Simulation summary

reaction PH* → H* + P* on Ni/Si-terminated NiSi(010) (axes b < a < c) by harmonic transition-state theory on optB88-vdW//rev-vdW-DF2 (remark: the same calculation in rev-vdW-DF2 missed its lab check on barriers) => log10 k$_{f}$(200 °C) in s⁻¹ 11.9, log10 k$_{f}$(300 °C) in s⁻¹ 12.1, log10 k$_{f}$(400 °C) in s⁻¹ 12.3, 300 °C reverse rate constant per site at unit coverages, log10(k/s⁻¹) 7.8